DFT results

SevenNet-0 (machine-learned potential) run on Cs2K2ZnBiSb (space group R3m) finished: E_f = -0.4 eV atom⁻¹
GGA-PBEsol run on Zn3Al3Ga2 (space group R-3m) finished: average DOS within approximately ±0.4 eV of the Fermi level = 0.324 states/eV per atom, c12 = 52.80 GPa, maximum zone-centre vibrational frequency of the computational cell = 303.6 1/cm
GGA-PBEsol run on Rb2Ga2As2O (space group C2/m) finished: conduction-band effective mass = 0.25 m_e
optB88-vdW run on NaTaOCl4 (space group C2/m), sheet, 2 layers (remark: doubtful: the cells may differ in a second way, such as a distortion that only some of them made, so their differences needn't come from the stated change) finished: cleavage energy = 0.3 J/m2
PET-MAD-S 1.6 (machine-learned potential) run on La2Ni4GeSb3 (space group P-4m2), Si-on-Sb substitution (Si(Sb)) (4-fold site), 1 in every 12 substituted finished: substitution energy E_sub = -0.3 eV
WC run on Sc2VC2 (space group C2/c), (110) surface, 9.1 Å film finished: work function φ = 1.7 eV
HSE run on K2Ag2GeS4 (space group Fddd), (001) surface, d_slab = 20.7 Å finished: average nearest-neighbour interatomic distance = 2.499 angstrom, slab thickness between the outermost nuclei = 18.62 angstrom, minimum distance between any two atoms = 2.221 angstrom
r²SCAN run on MgZn6O7 (space group R3), neutral vacancy on the Zn sublattice (V(Zn)) (site 1 of 2), 28-atom supercell, referenced to the pure elements finished: ΔEf = 6.2 eV
GGA-PBEsol run on MgSc4ZnO8 (space group R3m), neutral vacancy on the O sublattice (V(O)) (next to 3 Sc and 1 Zn), 28-atom supercell, referenced to the pure elements finished: ΔEf = 5.9 eV
r2SCAN+D3(BJ)-ATM+SOC run on La2PtAs2 (space group P63/mmc) finished: average DOS within approximately ±0.2 eV of the Fermi level = 0.138 states/eV per atom
SG4 run on In7GaAs5Sb3 (space group R3m), neutral Ga antisite on the In site (Ga(In)) (site 1 of 7), periodic cell with 48 atoms finished: theoretical E_LUMO − E_HOMO = 0.000 eV
OFR2 run on Sr2PdZn3Ga4 (space group C222), Pb-on-Ga substitution (Pb(Ga)) (site 2 of 3), 1 in every 12 substituted finished: average DOS within approximately ±0.4 eV of the Fermi level = 0.416 states/eV per atom
AM05 run on CaMg2P2O8 (space group P-3), (10-11) surface, 7.7 Å film finished: theoretical electronic band gap = 4.7 eV
GGA-PBEsol run on LiNbO3-type ZnGeO3 (space group R3c), Ni substituting for Zn, 1 in 8 finished: total spin moment per cell = 2 Bohr magnetons, largest atomic spin magnetic moment = 1.550 Bohr magnetons
GGA-PBEsol run on Pd6AuZn (space group P4/mmm), neutral vacancy on the Pd sublattice (V(Pd)) (next to 2 Au, 8 Pd and 2 Zn), 32-atom supercell, referenced to the pure elements finished: ΔEf = 1.3 eV
GGA-PBEsol run on Pd8InAl2 (space group C2/m) finished: frequency of the lowest Γ-point optical mode (negative values denote imaginary frequencies) = 78.98 1/cm
GGA-PBEsol run on Au2Al (space group I41/amd) finished: average DOS within approximately ±0.4 eV of the Fermi level = 0.305 states/eV per atom
r²SCAN run on LaFeO3 (lanthanum ferrite) (space group Imma) finished: unit-cell edge length a = 5.537 angstrom, unit-cell parameter b = 7.871 angstrom, cell parameter along the c axis = 5.607 angstrom
vdW-DF2 run on AuZn5 (space group P-62m), (10-10) surface, d_slab = 12.4 Å finished: average DOS within approximately ±0.2 eV of the Fermi level = 0.293 states/eV per atom
SevenNet-l3i5 (machine-learned potential) run on Hg2Zn3Te5 (space group Cm), (010) surface, d_slab = 6.6 Å finished: γ_surf = 0.2 J/m2
HSE run on Sc3As2Se (space group C2/c) finished: average DOS within approximately ±0.4 eV of the Fermi level = 0.262 states/eV per atom
r²SCAN run on MnRhSb (space group F-43m), (110) surface, d_slab = 4.2 Å finished: γ_surf = 1.2 J/m2
r²SCAN run on TiRu3Al2 (space group P4/mmm), (110) surface, d_slab = 8.5 Å finished: work function φ = 4.6 eV
r²SCAN run on Co2PdNi5 (space group R3m) finished: unit-cell edge length a = 2.526 angstrom, cell parameter along the c axis = 48.84 angstrom